Simulation summary

At the PBEsol level, the (11-20) surface of Ba2Rh2Zn (space group R-3m) (6.7 Å film) shows a calculated band gap of 0.00 eV.

According to PET-OMAD-S+D3(BJ) (machine-learned potential), the (010) surface of CsPbAs (space group R3m) (6.5 Å film) has a γ_surf of 0.53 J/m2.

At the HISS level, neutral V_Zr in a sheet of ZrBrCl (36-atom supercell) (remark: doubtful: a hybrid seldom loses a moment, so this one has probably kept a false state from its start) shows a calculated widest DOS gap near the Fermi level E_F of 1.247 eV, a calculated electronic gap between occupied and empty levels of 1.247 eV, a net spin magnetic moment per cell of 0.000 μ_B and a highest spin magnetic moment among all atomic sites of 0.385 μ_B.

At the r2SCAN level, In_Zn in a sheet of ZnSnSSe (1-in-9 replacement) shows a calculated widest DOS gap near the Fermi level E_F of 1.428 eV and a calculated electronic gap between occupied and empty levels of 0.000 eV.

According to PBEsol, a (010) slab of Al₅CuPtSr (space group Imm2) (18.2 Å thick film) has a γ_surf of 1.34 J/m2.

At the HSE06 level, neutral Ni_Al in Al₄Cu₂Ni (space group I4/mmm) (28-atom supercell) shows an electronic density of states near the Fermi level (within about 0.4 eV) of 0.249 states/eV per atom.

According to HSEsol, the (110) surface of LiCdBO3 (space group P-1) (8.8 Å film) (remark: doubtful: it includes the strain energy of another functional's geometry) has a γ_surf of 0.97 J/m2.

According to vdW-DF3-opt1, AgZnSr₈ (space group Cmmm) (remark: doubtful: it includes the strain energy of another functional's geometry) has an E_f of -0.08 eV/atom.

According to AK13, Mn_Si in Si₂CN₄ (space group Aea2) (with 25% manganese) has a calculated electronic gap between occupied and empty levels of 0.475 eV.

At the LAK level, As_Se (3-fold site) in a sheet of ordered BiSbSe₁.₅Te₁.₅ (1-in-6 replacement) (remark: doubtful) shows a work function φ of 5.28 eV.

At the r2SCAN level, B substituting for C in NbCrGaC (space group P63mc) (1 in 8) shows a unit-cell edge length a of 3.033 Å, a c-axis length of 12.84 Å, an avg. dopant–NN distance (6 neighbors) of 2.123 Å and a relative change in mean atomic volume of 0.352 %.

According to rev-vdW-DF2, a (110) slab of Al₂PdLa₂ (space group C2/m) (8.4 Å thick film) has an electronic density of states near the Fermi level (within about 0.2 eV) of 0.811 states/eV per atom.

At the r2SCAN+D4+SOC level, Ga₉Au₁₁ZnSb₉ (space group P31m) shows an electronic density of states near the Fermi level (within about 0.4 eV) of 0.349 states/eV per atom.

At the r2SCAN level, Sn_In in ordered LaAg₂In₀.₅Ga₁.₅ (space group P-4m2) (1-in-4 replacement) shows a substitution energy E_sub of -0.15 eV.

According to r2SCAN, tantalum-site vanadium (site 1 of 4) in Mo₃Ta₅ (space group I4mm) (1-in-20 replacement) has an electronic density of states near the Fermi level (within about 0.4 eV) of 0.870 states/eV per atom.

According to r2SCAN, Bi_Cu in orthorhombic lanthanum copper oxide (1-in-4 replacement) has an electronic density of states near the Fermi level (within about 0.4 eV) of 0.145 states/eV per atom.

At the r2SCAN level, NiMg₄B₁₅ (space group P1) (widely separated impurity pair) (remark: doubtful: the reference from which the result counts may be unsound) shows a defect–defect interaction energy (negative if attractive) of -1.164 eV.

At the AM05 level, a (001) slab of HgTl₂Br₄ (space group C2/m) (7.7 Å thick film) shows a CBM depth below vacuum of 3.03 eV.

According to r2SCAN+rVV10, ZrLa₆O₁₂ (space group R-3) has an electronic density of states near the Fermi level (within about 0.4 eV) of 1.023 states/eV per atom.

According to rev-vdW-DF2, Co2ZnSn4 (space group R-3m) (remark: doubtful: it includes the strain energy of another functional's geometry) has an E_f of -0.09 eV/atom.

According to HSE06, Ca substituting for La (7-fold site) in La3BiO7 (space group Cmcm) (1 in 12) has a unit-cell edge length a of 7.760 Å, a lattice parameter b of 11.19 Å, a c-axis length of 7.952 Å, an avg. dopant–NN distance (7 neighbors) of 2.457 Å and a relative change in mean atomic volume of -0.872 %.

According to PET-OMat-S (machine-learned potential), Al₂InP₂Sb (space group Imm2) has an E_f of -0.32 eV/atom.

According to mBEEF, MoTi₂C₂Si (space group P3m1) has an electronic density of states near the Fermi level (within about 0.4 eV) of 0.394 states/eV per atom.

At the r2SCAN+SOC level, Pd_Pt (site 2 of 4) in ZnPt₉Hf₂ (space group P4/mmm) (1-in-18 replacement) (remark: doubtful: it includes the strain energy of another functional's geometry) shows a substitution energy E_sub of 0.22 eV.

According to r2SCAN, a (010) slab of ordered PbS₀.₇₅Se₀.₂₅ (space group P2₁/m) (6.3 Å thick film) has an ionisation energy of 4.68 eV.

According to r2SCAN, Cd_Pd (next to 7 Au, 3 Cu and 2 Pd) in CuAu₂Pd₂ (space group C2/m) (with 25% cadmium) has a unit-cell edge length a of 8.851 Å, a lattice parameter b of 4.002 Å, a c-axis length of 8.905 Å, an avg. dopant–NN distance (12 neighbors) of 2.846 Å and a relative change in mean atomic volume of 2.841 %.

According to r2SCAN, a (100) slab of GaZn₈Ag₂ (space group C2/m) (13.4 Å thick film) has a mean nearest-neighbour distance of 2.655 Å, a vertical distance between the film's topmost and bottommost nuclei of 12.37 Å and a closest atom–atom distance of 2.594 Å.

At the r2SCAN level, Fe2Co2Al (space group R-3m) shows an electronic density of states near the Fermi level (within about 0.2 eV) of 0.440 states/eV per atom, a spin polarization around the Fermi energy of -26.59 % and a highest spin magnetic moment among all atomic sites of 2.716 μ_B.

At the r2SCAN level, ordered Hf₀.₅Ti₀.₅I₃ (space group P-31m) (remark: doubtful: the cells may differ in a second way, such as a distortion that only some of them made, so their differences needn't come from the stated change) shows an electronic density of states near the Fermi level (within about 0.4 eV) of 0.431 states/eV per atom, a spin polarization around the Fermi energy of 63.22 % and a highest spin magnetic moment among all atomic sites of 1.039 μ_B.

At the r2SCAN+D3(BJ) level, a two-dimensional structure of Sn₂TaS₂Se₄ (space group C2/m) (thickness 1 layer) shows an E_f of -0.53 eV/atom.

According to r2SCAN+SOC, a (10-10) slab of Cu₂LaMg (space group P6₃/mmc) (11.9 Å thick film) has a work function φ of 2.99 eV.

According to TASK, Hf_Pt (next to 12 Pt) in CuPt₇ (space group Fm-3m) (1-in-28 replacement) has an electronic density of states near the Fermi level (within about 0.4 eV) of 0.966 states/eV per atom.